First-principles data

GGA-PBEsol predicts that the (110) face of BaCuSn in C2/m (16.6 Å slab) has an electron work function of 2.64 eV.

HSE predicts that the (11-20) face of RhPtCu2 in R3m (6.6 Å slab) has an electron work function of 4.61 eV.

HSE predicts that the (001) face of Pd4Cu3Sn2 in C2/m (15.9 Å slab) has an electron work function of 4.25 eV.

r²SCAN predicts that the (110) surface of MnFe2Ni3 in Amm2 (4.9 Å film) has an electron work function of 4.16 eV.